Simulation summary

formula & symmetry & case & functional & remark & result & experiment \\
\hline
CdP2 & I4122 & +4.5% shear strain between [110] and [001] & DFT (PBE) & - & hole mass (harmonic mean over directions) 0.546 m_e & - \\
WMoTe4 & P-6m2 & - & rev-vdW-DF2 & doubtful & hole mass (harmonic mean over directions) 1.445 m_e & - \\
Na2Nb2O3Se3 & R3 & on the lattice of Na2Nb2O3S3 & DFT (PBE) & - & hole mass (harmonic mean over directions) 0.515 m_e & - \\
scheelite-type AgTcO4 & I41/a & - & DFT (PBE) & doubtful & hole mass (harmonic mean over directions) 2.369 m_e & - \\
Cd5Se4Te & I-4m2 & - & DFT-LDA & - & hole mass (harmonic mean over directions) 0.134 m_e; shear modulus (Hill average) 13.21 GPa; Young's modulus (Hill average) 36.99 GPa; elastic constant C11 87.68 GPa; elastic constant C12 43.55 GPa & - \\
PbSiCl6 & P312 & - & PBEsol+SOC & doubtful & hole mass (harmonic mean over directions) 2.634 m_e & - \\
Bi2Te3 & - & freestanding sheet, +1% uniaxial strain along a shortest lattice vector & GLLB-SC & - & hole mass (harmonic mean over directions) 0.373 m_e & - \\
GaAl4P4As & R3m & - & r2SCAN+D4 & - & hole mass (harmonic mean over directions) 0.348 m_e & - \\
GaAl2NP2 & Imm2 & - & DFT (PBE) & - & hole mass (harmonic mean over directions) 0.537 m_e & - \\
Ga4P3As & Amm2 & at 3 GPa & r2SCAN meta-GGA & - & hole mass (harmonic mean over directions) 0.210 m_e & - \\
WMoO6 & Cmm2 & -1% uniaxial strain along [100] & vdW-DF-C09 & doubtful & hole mass (harmonic mean over directions) 1.679 m_e & - \\
SrMgF4 & P4/mmm & - & DFT (PBEsol) & - & hole mass (harmonic mean over directions) 2.071 m_e & - \\
TiSn2S6 & P-3m1 & -0.8% biaxial strain in the (0001) plane & PBE+D3(BJ) & - & hole mass (harmonic mean over directions) 0.968 m_e; energy relative to the unstrained cell 1.494 meV/atom; mean in-plane stress, positive in tension -1.312 GPa & - \\
Bi2InSbTe6 & - & sheet & DFT (PBE) & doubtful & hole mass (harmonic mean over directions) 0.369 m_e & - \\
Nb2O5 & Pmm2 & -0.5% biaxial strain in the (010) plane & DFT-LDA & - & hole mass (harmonic mean over directions) 1.873 m_e & - \\
HgZnS2 & P63mc & - & WC & - & hole mass (harmonic mean over directions) 0.132 m_e & - \\
Ba3SrSn2O8 & Amm2 & - & DFT (PBE) & doubtful & hole mass (harmonic mean over directions) 1.394 m_e & - \\
Ga2AlBN4 & Cm & - & DFT-LDA & - & hole mass (harmonic mean over directions) 0.625 m_e & - \\
fluorite TiO2 & - & - & DFT (PBEsol) & - & hole mass (harmonic mean over directions) 0.565 m_e & TiO2 (anatase, I41/amd): hole mass = 0.8 m_e (298 K) \\
Hf3ZrO8 & P-42m & -2% uniaxial strain along [001] & r2SCAN meta-GGA & doubtful & hole mass (harmonic mean over directions) 1.696 m_e & - \\
MgCdSiGeO6 & R3 & +0.75% biaxial strain in the (0001) plane & DFT (PBE) & doubtful & hole mass (harmonic mean over directions) 2.645 m_e & - \\
WMoS4 & R3m & - & mBJ & - & hole mass (harmonic mean over directions) 0.675 m_e & - \\
Ti2Si3C5 & P3m1 & +2.4% uniaxial strain along [1-100] & DFT (PBEsol) & doubtful & hole mass (harmonic mean over directions) 0.683 m_e & - \\
Li2TaNbO6 & R-3 & - & RPBE & - & hole mass (harmonic mean over directions) 1.787 m_e & - \\